First-principles data

PBE0-D3(BJ)//ωB97X-D3(BJ) run on gaseous Co(OH), name: hydroxocobalt (remark: not checked against measurements) finished: adiabatic ionization energy = 7.94 eV, vertical electron affinity = 1.11 eV, adiabatic electron affinity = 1.16 eV, anion vertical detachment energy = 1.25 eV
ωB97M-V//ωB97X-D3(BJ) run on gaseous CH3CH2CH2CHOH (remark: not checked against measurements) finished: adiabatic ionization energy = 6.37 eV
B2GP-PLYP-D3(BJ)//ωB97X-D3(BJ) run on gaseous BHF, name: fluorohydridoboron finished: adiabatic ionization energy = 7.93 eV
PBE0-D3(BJ)//ωB97X-D3(BJ) run on gaseous GaCl2Br, name: bromodichlorogallium (remark: not checked against measurements) finished: adiabatic ionization energy = 10.68 eV, vertical electron affinity = 0.66 eV, adiabatic electron affinity = 1.98 eV, anion vertical detachment energy = 3.20 eV
r2SCAN-D4//ωB97X-D3(BJ) run on gaseous SiFBr2I, name: dibromofluoroiodosilane finished: adiabatic ionization energy = 9.70 eV
ωB97M-V//ωB97X-D3(BJ) run on gaseous SiH(AsH3), name: (arsine)hydridosilicon (remark: not checked against measurements) finished: adiabatic ionization energy = 6.70 eV
PBE0-D3(BJ)//ωB97X-D3(BJ) run on gaseous ReS2, name: rhenium disulfide (remark: not checked against measurements; a ground state's spin is unsure) finished: adiabatic ionization energy = 8.45 eV
B2GP-PLYP-D3(BJ)//ωB97X-D3(BJ) run on gaseous ZrI2, name: zirconium diiodide (remark: not checked against measurements) finished: adiabatic ionization energy = 6.93 eV